First-principles data

compound  space group  functional  remark  result
ScZr2Pt9  P4/mmm  r²SCAN  -  interband ε2 (0.5 eV) 9.3; interband ε2 (0.75 eV) 18; interband ε2 (1 eV) 13; interband ε2 (1.25 eV) 16; interband ε2 (1.5 eV) 23; interband ε2 (2 eV) 33
RhAu<sub>5</sub>Zn<sub>6</sub>  Immm  r²SCAN  -  reflectance (450 nm) 57 %; reflectance (550 nm) 60 %; reflectance (633 nm) 73 %; reflectance (650 nm) 75 %
Tl<sub>2</sub>BaSn<sub>2</sub>S<sub>4</sub>  C2/m  r2SCAN+rVV10  -  formation energy -0.9 eV per atom
Ba6As2O  P21/c  r2SCAN+rVV10  -  nearest neighbours (Ba–O) 2.70 Å; nearest neighbours (Ba–As) 3.28 Å
Rb2AgCrS4  Fddd  r2SCAN+rVV10  -  distance to the next valence band of its spin 0.00 eV
YRhAu<sub>2</sub>  P4/mmm  r²SCAN  -  reflectance (450 nm) 59 %; reflectance (550 nm) 55 %; reflectance (633 nm) 62 %; reflectance (650 nm) 63 %
Ag<sub>3</sub>ReBr<sub>6</sub>Cl<sub>2</sub>  C2/m  HSE  -  calculated band gap 0.0 eV
Ca<sub>12</sub>Zn<sub>6</sub>Sn  Im-3  r²SCAN  -  states at Fermi level with spin-orbit coupling 0.51 per eV per atom
RbNa<sub>2</sub>Pu<sub>2</sub>O<sub>7</sub>  Cmcm  r²SCAN  -  nearest neighbours (Pu–O) 1.90 Å; nearest neighbours (Na–O) 2.24 Å; nearest neighbours (Rb–O) 3.05 Å
RuICl<sub>2</sub>  Cmcm  r2SCAN+rVV10  -  site moments (Ru) 0.15 μB; site moments (I) 0.03 μB
Ca2Rh3PtSn4  P-4m2  r²SCAN  -  plasma frequency 3.86 eV; rms Fermi velocity 4.54 ×10⁵ m/s; resistivity times mean free path 16.0 ×10⁻¹⁶ Ω m²; lowest plasma frequency 2.98 eV; highest plasma frequency 4.24 eV; resistivity times mean free path along best axis 13.3 ×10⁻¹⁶ Ω m²
C22H16N2O12  P-1  r2SCAN+rVV10  -  electron density of states mass 3.5 m_e; effective density of conduction states at 300 K 1.6e+20 per cm³; distance to the next conduction band 0.15 eV; hole mass 22 m_e; hole density of states mass 11 m_e; effective density of valence states at 300 K 9.3e+20 per cm³
Nd<sub>2</sub>(CN<sub>2</sub>)<sub>3</sub>  C2/m  r²SCAN  -  nearest neighbours (C–N) 1.21 Å; nearest neighbours (Nd–N) 2.44 Å
KYbW2O8  C2/c  r²SCAN  -  hole mass (at 8° from the normal to the bc plane) 5.8 m_e; hole mass (along b) 9.0 m_e; hole mass (at 8° from c) 9.9 m_e
Ni2IrPdAl4  R-3m  r²SCAN  -  interband ε2 (0.5 eV) 71; interband ε2 (0.75 eV) 73; interband ε2 (1 eV) 43; interband ε2 (1.25 eV) 19; interband ε2 (1.5 eV) 12; interband ε2 (2 eV) 7.2
GdI<sub>4</sub>  C2/m  r2SCAN+rVV10  -  volume 51 Å³ per atom
CrMnSi<sub>2</sub>  P2<sub>1</sub>  r²SCAN  metallic, and in good metals electrons carry most of the heat  bulk over shear modulus 1.52; longitudinal sound speed 8.07 km/s; transverse sound speed 4.78 km/s; mean sound speed 5.29 km/s; Debye temperature 690 K; minimum lattice thermal conductivity 1.9 W/(m K)
CoMnTe2  P-4m2  r2SCAN+rVV10  -  bulk over shear modulus 1.26; longitudinal sound speed 2.64 km/s; transverse sound speed 1.64 km/s; mean sound speed 1.81 km/s; Debye temperature 183 K; minimum lattice thermal conductivity 0.38 W/(m K)
Mg<sub>5</sub>Rh<sub>2</sub>ZnIn<sub>2</sub>  P4/mbm  r²SCAN  -  plasma frequency 4.73 eV; rms Fermi velocity 6.10 ×10⁵ m/s; resistivity times mean free path 15.1 ×10⁻¹⁶ Ω m²; lowest plasma frequency 3.48 eV; highest plasma frequency 6.55 eV; resistivity times mean free path along best axis 8.95 ×10⁻¹⁶ Ω m²
Na<sub>2</sub>AgPdF<sub>6</sub>  P1  r²SCAN  -  site moments (Pd) 0.65 μB
La2Pt3CuGe4  P-4m2  r²SCAN  -  mean Bader charge (La) 1.64 e; mean Bader charge (Pt) -1.22 e; mean Bader charge (Cu) -0.10 e; mean Bader charge (Ge) 0.12 e
PtGaSi  F-43m  r²SCAN  -  unscreened plasma energy of free electrons 7.27 eV; lowest plasmon 17.01 eV; plasmonic quality −ε1/ε2 at 633 nm 0.63; sunlight absorbed by an opaque piece 34 %; daylight through a 10 nm film 43 %; mean interband ε2 from 800 to 2500 nm 15
MnPtCl<sub>6</sub>  C2  HSE  -  calculated band gap 2.5 eV
ScNpZrO6  P42nm  r²SCAN  -  effective density of valence states at 300 K 1.9e+21 per cm³; distance to the next valence band of its spin 0.00 eV; distance to the valence top of the other spin 1.58 eV